Calculated properties

Ni(001) on V2O5(001) (shcherbinaite structure) / r2SCAN+rVV10 (remark: this method failed a lab check: a work of adhesion's change between two substrates) / work of separation W_sep: 1.42 J/m^2 / work of adhesion (capped at twice the metal surface energy): 1.42 J/m^2 / angle of contact: 121 deg
bilayer MoSe₂ / r2SCAN+rVV10 (remark: this method failed a lab check: work of separation) / ideal work of separation: 0.353 J/m^2
Pmmn Cu3Sn(100) on P42/mnm TaO2(100) / r2SCAN+rVV10 / work of separation W_sep: 0.964 J/m^2 / minimum atom–atom distance between film and substrate: 2.04 angstrom / V_CPD: -0.0384 eV
Ta(110)/TlSe(110) / r2SCAN+rVV10 (remark: this method failed a lab check: work of separation) / work of separation W_sep: 2.15 J/m^2
Fd-3m ZnGa2O4(111) on Pnma SrZnO2(001) / r2SCAN+rVV10 / work of separation W_sep: 2.00 J/m^2 / minimum atom–atom distance between film and substrate: 1.82 angstrom / interface dipole barrier: -0.0402 eV
TlAgTe(101)/MgBe₂N₂(0001) / r2SCAN+rVV10 / work of separation W_sep: 0.414 J/m^2 / minimum atom–atom distance between film and substrate: 2.77 angstrom / interface dipole barrier: 0.178 eV
IrGe(101)/BeO(10-10) / r2SCAN+rVV10 (remark: this method failed a lab check: work of separation) / work of separation W_sep: 0.662 J/m^2
BaO(100)/KI(110), fit 2 / r2SCAN+rVV10 / work of separation W_sep: 0.289 J/m^2 / minimum atom–atom distance between film and substrate: 2.88 angstrom / interface dipole barrier: -0.500 eV
WP₂(010)/Hf₃Si₂(111) / r2SCAN+rVV10 / work of separation W_sep: 3.35 J/m^2 / minimum atom–atom distance between film and substrate: 2.53 angstrom / V_CPD: 1.15 eV
HfN(100)/TiC(100) / r2SCAN+rVV10 / work of separation W_sep: 4.72 J/m^2 / minimum atom–atom distance between film and substrate: 2.18 angstrom / V_CPD: -2.14 eV
Mo(111)/WP₂(111) / r2SCAN+rVV10 / work of separation W_sep: 3.93 J/m^2 / minimum atom–atom distance between film and substrate: 2.31 angstrom / V_CPD: -0.622 eV
MnPd(110)/TiSi₂(010) (Fddd), fit 3 / r2SCAN+rVV10 / work of separation W_sep: 2.89 J/m^2 / minimum atom–atom distance between film and substrate: 2.35 angstrom / V_CPD: -0.215 eV
KTbS₂(0001)/Ge(100), fit 2 / r2SCAN+rVV10 / work of separation W_sep: 0.395 J/m^2 / minimum atom–atom distance between film and substrate: 3.41 angstrom / interface dipole barrier: -3.09 eV
Rh₂P(111)/HfSe₂(0001) / r2SCAN+rVV10 (remark: this method failed a lab check: work of separation) / work of separation W_sep: 1.16 J/m^2
TlAsS₂(001)/AlInAs₂(001) [zincblende (100)] / r2SCAN+rVV10 / work of separation W_sep: 0.486 J/m^2 / minimum atom–atom distance between film and substrate: 2.63 angstrom / interface dipole barrier: -0.638 eV
Ta₂O₅(110)/SnO₂(100), fit 3 / r2SCAN+rVV10 / work of separation W_sep: 1.04 J/m^2 / minimum atom–atom distance between film and substrate: 2.00 angstrom / interface dipole barrier: -0.825 eV